{"formula": "filled skutterudite Ru4LaP12", "case": "Co dopant on a Ru site, on 1 of 8 sublattice sites", "xc": "SevenNet-0 (machine-learned potential)", "energy of substitution [eV]": 0.3}
{"formula": "ordered Sn0.4Ge0.6", "sg": "Cm, monoclinic", "case": "Al dopant on a Ge site (site 6 of 6), on 1 of 18 sublattice sites", "xc": "r2SCAN meta-GGA", "remark": "doubtful: it includes the strain energy of another functional's geometry", "energy of substitution [eV]": 0.2}
{"formula": "Cd2BaP2", "sg": "P-3m1, trigonal", "case": "Sn dopant on a P site, on 1 of 12 sublattice sites", "xc": "GGA-PBEsol", "energy of substitution [eV]": 1.6}
{"formula": "rocksalt titanium(IV) carbide", "sg": "Fm-3m, cubic", "case": "Ta dopant on a Ti site, on 1 of 16 sublattice sites", "xc": "GGA-PBE", "energy of substitution [eV]": 0.0}